Crystal & Symmetry & System & Functional & Result \\
\hline
Ca$_{3}$Si$_{2}$P$_{4}$ & P2$_{1}$/c, #14 & potassium on the calcium site ($\mathrm{K_{Ca}}$) & the study of a defect (r2SCAN, against HSE06's band edges) & defect formation energy E$_{f}$ (E$_{F}$ at midgap, most favorable chemical potentials) 0.83 eV \\
GaAl$_{7}$O$_{12}$ & R$\bar{3}$, #148 & lithium on the gallium site ($\mathrm{Li_{Ga}}$) & the study of a defect (r2SCAN, against HSE06's band edges, with one trapped carrier's self-interaction removed) & defect formation energy E$_{f}$ (E$_{F}$ at midgap, most favorable chemical potentials) 0.22 eV \\
SnS$_{2}$ & Fd$\bar{3}$m, #227 & yttrium on the tin site ($\mathrm{Y_{Sn}}$) & the study of a defect (r2SCAN, against HSE06's band edges) & defect formation energy E$_{f}$ (E$_{F}$ at midgap, most favorable chemical potentials) 1.30 eV \\
BaTe$_{2}$O$_{6}$ & Cmcm, #63 & phosphorus on the oxygen site ($\mathrm{P_{O}}$) & the study of a defect (r2SCAN, against HSE06's band edges) & defect formation energy E$_{f}$ (E$_{F}$ at midgap, most favorable chemical potentials) 5.80 eV \\
sulphotsumoite (Bi$_{3}$Te$_{2}$S) & - & fluorine in an interstitial position ($\mathrm{F_{i}}$) & the study of a defect (r2SCAN+rVV10, against HSE06's band edges) & defect formation energy E$_{f}$ (E$_{F}$ at midgap, most favorable chemical potentials) 0.10 eV; interstitial E$_{f}$ at E$_{F}$ = E$_{g}$/2 (elemental chemical potential) -3.46 eV \\
MgZn4Te5 & P3m1 & Li on Zn's site & the study of a defect (r2SCAN+rVV10, against HSE06's band edges, with one trapped carrier's self-interaction removed) & defect formation energy E$_{f}$ (E$_{F}$ at midgap, most favorable chemical potentials) -0.10 eV \\
BaV$_{8}$O$_{21}$ & P$\bar{1}$, #2 & ruthenium on the vanadium site ($\mathrm{Ru_{V}}$) & the study of a defect (r2SCAN, against HSE06's band edges) & defect formation energy E$_{f}$ (E$_{F}$ at midgap, most favorable chemical potentials) 0.94 eV \\
AuO & C2/m, #12 & fluorine in an interstitial position ($\mathrm{F_{i}}$) & the study of a defect (r2SCAN+rVV10, against HSE06's band edges) & defect formation energy E$_{f}$ (E$_{F}$ at midgap, most favorable chemical potentials) 0.87 eV; interstitial E$_{f}$ at E$_{F}$ = E$_{g}$/2 (elemental chemical potential) -0.80 eV \\